Simulation summary

When PdSn2Y in P4/nmm is calculated with r2SCAN, the mean Bader atomic volume of yttrium is 16.2 Å³, the mean Bader atomic volume of palladium is 20.5 Å³ and the mean Bader atomic volume of tin is 27.9 Å³.
We ran r2SCAN on AlIO6Sr in P-31c and found that its electron effective mass in the ab plane is 0.59 m₀ and its me* along c is 1.1 m₀.